Calculated properties

Q: What does DFT-LDA give for an atomically thin sheet of CuFeCl₄ (C2/m) (1 ML)?
A: The work function is 6.2 eV.

Q: What does RPBE give for the D022 TiAl₃(100) surface (5.7 Å thick)?
A: The work function is 4.3 eV.

Q: What does DFT-LDA give for a (001) thin film of TiCu₂ (~9 Å thick, indexed on the ordered crystal's axes, outermost Cu replaced by Co)?
A: The work function is 4.5 eV.

Task: estimate the GGA-PBEsol result for a (111) thin film of LiAl₃ (~12 Å thick, outermost Al replaced by Mg).
Answer: work function 3.9 eV

Q: What does r²SCAN give for the (10-10) surface of hcp Pd (P63/mmc) (9.4 Å film)?
A: The work function is 5.2 eV.
Measurements on Pd (Fm-3m) find a work function of 4.98 eV (average value).

Task: estimate the GGA-PBEsol result for the TiGeSi(110) surface (F222) (8.4 Å thick).
Answer: work function 4.1 eV

Task: estimate the GGA-PBEsol result for the C11b WSi₂(110) surface (11.3 Å thick).
Answer: work function 4.4 eV
In the lab, WSi2 (I4/mmm) shows a work function of 4.7 eV (300 K).

Q: What does PW91 give for the (110) surface of bcc Fe (Im-3m) (4.0 Å film)?
A: The work function is 4.8 eV.
Experimentally, it has a work function of 5 eV (single crystal, (110) face).

Q: What does GGA-PBE give for the LaMn₂Si₂(101) surface (I4/mmm) (7.5 Å thick)?
A: The work function is 4.4 eV.

Task: estimate the DFT-LDA result for the C40 TaSi₂(0001) surface (P6₂22) (8.7 Å thick).
Answer: work function 4.4 eV
Experimentally, TaSi2 (P6222) has a work function of 4.71 eV (298 K).

Q: What does GGA-PBE give for the (100) surface of LaIrSi3 (I4mm) (4.3 Å film)?
A: The work function is 4.1 eV.

Task: estimate the DFT-LDA result for the NbAsP(100) surface (C2/m) (16.1 Å thick).
Answer: work function 4.8 eV

Q: What does GGA-PBEsol give for the rocksalt NbC(001) surface (13.4 Å thick)?
A: The work function is 3.8 eV.
Experimentally, NbC (Fm-3m) has a work function of 3.8 eV.

Task: estimate the GGA-PBEsol result for the NiB(001) surface (Cmcm) (8.9 Å thick).
Answer: work function 5.3 eV

Q: What does GGA-PBE give for the epsilon-TiH₂(101) surface (7.6 Å thick)?
A: The work function is 4.1 eV.

Q: What does r²SCAN give for the B2 CoAl(110) surface (Pm-3m) (11.9 Å thick)?
A: The work function is 4.9 eV.

Q: What does GGA-PBEsol give for Br substituting for Se in a sheet of HfSe2 (4.17% Br)?
A: The work function is 5.0 eV.

Q: What does DFT-LDA give for the (001) surface of CrSi (P213) (6.8 Å film) (remark: doubtful)?
A: The work function is 4.6 eV.
When CrSi (P213) is measured, the work function is 3.47 eV (298 K).

Task: estimate the GGA-PBE result for the rutile IrO₂(100) surface (9.1 Å thick).
Answer: work function 6.3 eV

Q: What does GGA-PBE give for the ScTe₂Sb₃Se(11-20) surface (R3m) (6.2 Å thick)?
A: The work function is 4.6 eV.

Task: estimate the optB88-vdW result for the L12 LaPd₃(111) surface (Pm-3m) (7.2 Å thick).
Answer: work function 3.8 eV

Task: estimate the WC result for a (11-20) thin film of ZrB₂ (~8 Å thick, outermost Zr replaced by Sc).
Answer: work function 3.5 eV

Q: What does GGA-PBEsol give for a (111) thin film of NiSi₂ (~9 Å thick, outermost Si replaced by V)?
A: The work function is 4.0 eV.

Q: What does GGA-PBEsol give for the MoCrC₂(10-10) surface (P-3m1) (9.7 Å thick) (remark: doubtful)?
A: The work function is 4.6 eV.

Q: What does GGA-PBEsol give for the (100) surface of PtPdGeSi (Pmn21) (3.6 Å film)?
A: The work function is 4.6 eV.

Task: estimate the GGA-PBE result for the MoFeP(010) surface (Pnma) (5.5 Å thick) (remark: doubtful).
Answer: work function 4.6 eV

Task: estimate the GGA-PBEsol result for the TiAu₄(110) surface (I4/m) (9.1 Å thick).
Answer: work function 5.0 eV

Task: estimate the GGA-PBEsol result for the (100) surface of TiNbO4 (Cmmm) (13.2 Å film).
Answer: work function 4.8 eV

Q: What does GGA-PBE give for the E-phase TiNiSi(010) surface (5.4 Å thick)?
A: The work function is 4.2 eV.

Q: What does GGA-PBEsol give for the tetragonal Pt₂Si(100) surface (7.9 Å thick)?
A: The work function is 5.3 eV.
Experiment gives Pt2Si (I4/mmm) a work function of 5.6 eV (approximate mid-value of reported values).

Q: What does GGA-PBEsol give for the PtCoO₂(11-20) surface (R-3m) (4.2 Å thick)?
A: The work function is 4.8 eV.

Task: estimate the r²SCAN result for the YTiGe(100) surface (P4/nmm) (10.0 Å thick).
Answer: work function 3.7 eV